DFT results

Hf₅In₃P (hafnium indium phosphide) (space group P6₃/mcm) / DFT-r2SCAN / average Bader volume per Hf atom: 16.9 Å^3 / average Bader volume per In atom: 27.1 Å^3 / average Bader volume per P atom: 20.2 Å^3